Lu2O2Se [P-3m1, #164] by HSE06 -> V/N 16.3 A^3/atom
AlInS2 [R-3m] by r²SCAN -> V/N 20.4 A^3/atom